Calculated properties

- I-42m Cu2HgGeS4(001) on F-43m AlAs(100): r2SCAN+rVV10 work of separation (WoS) 1.45 J/m2, shortest distance across the interface 2.35 Å, interfacial dipole shift -1.06 eV
- HfW<sub>2</sub>(100) on a WO<sub>3</sub>(001) substrate: r2SCAN+rVV10 (remark: this method failed a lab check: work of separation) work of separation (WoS) 3.28 J/m2
- Ca(100) on a Bi<sub>2</sub>TeO<sub>6</sub>(010) substrate: r2SCAN+rVV10 (remark: this method failed a lab check: work of separation) work of separation (WoS) 3.33 J/m2
- F-43m ZnSe(110) on P21/c La2Si2O7(011): r2SCAN+rVV10 work of separation (WoS) 0.71 J/m2, shortest distance across the interface 1.99 Å, interfacial dipole shift 2.70 eV
- NbGe<sub>2</sub>(0001) on a NiSi<sub>2</sub>(111) substrate: r2SCAN+rVV10 work of separation (WoS) 2.31 J/m2, shortest distance across the interface 2.39 Å, work function difference (NbGe<sub>2</sub> minus NiSi<sub>2</sub>) -0.32 eV
- VTc(111) on a GeS(100) substrate: r2SCAN+rVV10 (remark: this method failed a lab check: work of separation) work of separation (WoS) 3.12 J/m2
- Fe<sub>4</sub>N(110) on an YScO<sub>3</sub>(100) substrate: r2SCAN+rVV10 (remark: this method failed a lab check: work of separation) work of separation (WoS) 2.08 J/m2
- InGaP<sub>2</sub>(112) [zincblende (110)] on a CdSnP<sub>2</sub>(110) substrate, coincidence cell 3: r2SCAN+rVV10 interfacial separation energy per unit area 1.68 J/m2, minimum film–substrate interatomic distance 2.36 Å, potential step due to the interface dipole 0.01 eV